Simulation summary

With PBEsol, we obtain for SnSi5Ge8 (Cm) (remark: doubtful: the gap is so narrow that the bands may be inverted) a hole conductivity effective mass (directional harmonic mean) of 0.108 m_e.
Calculations on a BaNiGe2(11-20) slab (R-3m) (t_film = 14.2 Å) with HSE06 yield an E_vac − E_F of 3.13 eV.